First-principles data

Sc3Ir2Cu (Cmmm, orthorhombic) was studied in DFT-LDA, where its density of states within about 0.2 eV of the Fermi level equals 0.543 states/eV per atom.

Al7NAs6 (R3, rhombohedral) was studied in DFT (PBEsol), where its lowest optical phonon at the zone centre (negative if imaginary) equals 97.48 cm⁻¹, its mean electronic relative permittivity equals 9.936 and its long-wavelength refractive index (mean over directions) equals 3.152.

HgAlAsSe (R3m, rhombohedral) was studied in DFT (r2SCAN), where its energy of formation equals -0.46 eV per atom.

Within PET-MAD-S 1.6+D3(BJ) (machine-learned potential), Al3P2Sb (I-4m2, tetragonal) (ε_[001] = -1%, uniaxial) is found to have a mean lattice thermal conductivity at 300 K of 32.44 W/(m K), a lattice thermal conductivity across the c axis at 300 K of 37.61 W/(m K) and a mean lattice thermal conductivity at 300 K with a single isotope of each element of 32.88 W/(m K).